Computed values

| compound | case | functional | remark | result |
|---|---|---|---|---|
| OH/NH-terminated β-Si<sub>3</sub>N<sub>4</sub>(0001) (6.0 OH/nm², 6.0 NH/nm²) | etch step (*N)2(*NH)Si(OH) + HF(g) + NH3(g) → (*N)(*NH)SiF(OH) + *NH + NH3(g) (HF breaking the Si-N back bond (to *N), with NH3 as the proton's relay), simulation cell of 1.50 nm² | transition-state theory on HSE06-D3(BJ)//r2SCAN+rVV10 with a CCSD(T) cluster correction | r2SCAN+rVV10 missed its lab check on barriers; a higher saddle may lie on the way; a proton is already shared or passed in the adsorbed state; the saddle covers only a later part of the step; the surface is metastable, as it has a lower form | log10 of the rate constant of crossing the barrier in s⁻¹ (from the adsorbed state, 25 °C) -12.4; log10 of the rate constant of crossing the barrier in s⁻¹ (from the adsorbed state, 250 °C) -1.1; log10 of the rate constant of crossing the barrier in s⁻¹ (from the adsorbed state, 600 °C) 4.9 |
| single-silanol-terminated (101) surface of α-cristobalite SiO<sub>2</sub> with a hydroxyl density of 4.9 nm⁻² | etch step (*NH)SiF2(CH3) + HF(g) + H2O(g) → *NH2 + H2O(g) + SiF3(CH3)(g) (HF breaking the last Si-N back bond, with H2O as the proton's relay), simulation cell of 1.63 nm² | transition-state theory on HSE06-D3(BJ)//r2SCAN+rVV10 | r2SCAN+rVV10 missed its lab check on barriers; the products lie above the transition state | log10 of the rate constant of crossing the barrier in s⁻¹ (from the adsorbed state, 25 °C) -0.3; log10 of the rate constant of crossing the barrier in s⁻¹ (from the adsorbed state, 250 °C) 4.7; log10 of the rate constant of crossing the barrier in s⁻¹ (from the adsorbed state, 600 °C) 7.4 |
| otherwise bare InN(11-20) | reaction H* + H* → H2(g) (recombinative desorption) at two bonded surface atoms (In-H and N-H), A = 1.40 nm² per surface cell | transition-state theory on RPBE//r2SCAN+rVV10 | r2SCAN+rVV10 missed its lab check on barriers | log10 of the rate constant of crossing the barrier in s⁻¹ (400 °C) -1.1; log10 of the rate constant of crossing the barrier in s⁻¹ (550 °C) 1.5; log10 of the rate constant of crossing the barrier in s⁻¹ (700 °C) 3.3 |
| hydroxylated hexagonal La2O3(0001), with 10.0 OH per nm² | reaction O-H* + O-Ti(NMe2)3* → (O)2Ti(NMe2)2* + HNMe2 (later ligand exchange; following O-H* + Ti(NMe2)4 → O-Ti(NMe2)3* + HNMe2; the grafted Ti is bonded to one O and one OH of the surface), 1.20 nm² cell | transition-state theory on ωB97M-V//r2SCAN+rVV10 | r2SCAN+rVV10 missed its lab check on barriers | log10 of the rate constant of crossing the barrier in s⁻¹ (100 °C) 9.6; log10 of the rate constant of crossing the barrier in s⁻¹ (200 °C) 10.3; log10 of the rate constant of crossing the barrier in s⁻¹ (300 °C) 10.7; log10 of the rate constant of crossing the barrier in s⁻¹ (400 °C) 11.1 |
| otherwise H-terminated Si(110) | reaction Ge2H5* + H* → GeH2* + GeH4(g) (elimination from an adsorbed fragment; the group's GeH3 leaves with the other site's H, and its Ge atom bonds to that site) at two bonded surface atoms (Ge-Ge2H5 and Ge-H), in-plane supercell area of 1.25 nm² | transition-state theory on RPBE//r2SCAN+rVV10 | not checked against measurements; the saddle may be that of another motion; this method's largest rise lies between other states | log10 of the rate constant of crossing the barrier in s⁻¹ (400 °C) 0.7; log10 of the rate constant of crossing the barrier in s⁻¹ (600 °C) 3.9; log10 of the rate constant of crossing the barrier in s⁻¹ (800 °C) 5.9; log10 of the rate constant of crossing the barrier in s⁻¹ (1000 °C) 7.3 |
| bare Pt(111) surface | reaction F* + SiF3* → SiF4 (ligand's removal by a reducing agent's fragment; following SiF4 → SiF3* + F*; the grafted Si is bonded to one Pt of the surface), A = 1.07 nm² per surface cell | transition-state theory on rev-vdW-DF2//r2SCAN+rVV10 | not checked against measurements; its electronic state is in doubt | log10 of the rate constant of crossing the barrier in s⁻¹ (100 °C) 10.6; log10 of the rate constant of crossing the barrier in s⁻¹ (200 °C) 10.9; log10 of the rate constant of crossing the barrier in s⁻¹ (300 °C) 11.1; log10 of the rate constant of crossing the barrier in s⁻¹ (400 °C) 11.3 |
| Pd(111) with 1.0 Br per nm² on its terrace | etch step *PdBr + *Br → PdBr2(g) (the Pd is an adatom, and takes Br from the terrace), 1.05 nm² cell | transition-state theory on RPBE//r2SCAN+rVV10 | not checked against measurements; a higher saddle may lie on the way; another form of the site takes a further ligand with no barrier; its electronic state is in doubt; the products lie above the transition state; the saddle may be that of another motion | log10 of the rate constant of crossing the barrier in s⁻¹ (25 °C) 10.4; log10 of the rate constant of crossing the barrier in s⁻¹ (250 °C) 11.2; log10 of the rate constant of crossing the barrier in s⁻¹ (600 °C) 11.7 |
| H-terminated Ge(100)-(2×1) (one H per dimer atom) | etch step (*Ge)2(*GeH)Ge(OCH3) + HCl(g) → (*Ge)2GeCl(OCH3) + *GeH2 (HCl breaking the Ge-Ge dimer bond), simulation cell of 1.28 nm² | transition-state theory on HSE06-D3(BJ)//r2SCAN+rVV10 | r2SCAN+rVV10 missed its lab check on barriers; a proton is already shared or passed in the adsorbed state | log10 of the rate constant of crossing the barrier in s⁻¹ (from the adsorbed state, 25 °C) -13.3; log10 of the rate constant of crossing the barrier in s⁻¹ (from the adsorbed state, 250 °C) -1.8; log10 of the rate constant of crossing the barrier in s⁻¹ (from the adsorbed state, 600 °C) 4.3 |